Simulation summary

At the r2SCAN+rVV10 level, a free-standing (001) slab of tetragonal (P42/nmc) Hf0.5Zr0.5O2 with 6 cation layers (indexing cell: 3.6 × 3.6 × 5.2 Å, cation order: alternating Hf/Zr planes, H2O coverage: 1 per 26 Å² cell on each face) (remark: not checked against measurements; the film left that phase as it relaxed, and what it became depends on the search; sensitive to the arrangement of H) shows a layer-resolved ECoN, cation layer 1 from the higher-E_vac surface of 6.1, a layer-resolved ECoN, cation layer 2 from the higher-E_vac surface of 6.6, a layer-resolved ECoN, cation layer 3 from the higher-E_vac surface of 6.7, a layer-resolved ECoN, cation layer 4 from the higher-E_vac surface of 6.7, a layer-resolved ECoN, cation layer 5 from the higher-E_vac surface of 6.6 and a layer-resolved ECoN, cation layer 6 from the higher-E_vac surface of 6.2.
At the r2SCAN+rVV10 level, a free-standing (011) film of 8 cation layers cut from polar orthorhombic (Pca21) HfO2 (polar axis c, with 1 × (O added as a peroxide) on each face per 37 Å² cell) (remark: not checked against measurements; it may have no barrier to the lower form; only metastable) shows an ECN of cation layer 1 from the P+ surface of 5.9, an ECN of cation layer 2 from the P+ surface of 7.2, an ECN of cation layer 3 from the P+ surface of 6.6, an ECN of cation layer 4 from the P+ surface of 6.4, an ECN of cation layer 5 from the P+ surface of 6.4 and an ECN of cation layer 6 from the P+ surface of 6.7.
According to r2SCAN+rVV10, a freestanding ZrO2 membrane with (111) faces and 8 cation layers, derived from the polar oIII polymorph (Pca2_1) (bulk P along [001], H2O surface density of 4 per 46 Å² on each of the two faces) (remark: not checked against measurements) has an ECN of cation layer 1 from the P+ surface of 6.4, an ECN of cation layer 2 from the P+ surface of 6.4, an ECN of cation layer 3 from the P+ surface of 6.5, an ECN of cation layer 4 from the P+ surface of 6.5, an ECN of cation layer 5 from the P+ surface of 6.5 and an ECN of cation layer 6 from the P+ surface of 6.5.